Computed values

At the DFT-LDA level, Ag2InBO4 in I-4, No. 82 shows a density of states N(E) averaged over approximately E_F ± 0.2 eV of 0.326 states/eV per atom.

At the HSEsol level, YCuAl in C2/m, No. 12 shows a density of states N(E) averaged over approximately E_F ± 0.2 eV of 0.476 states/eV per atom.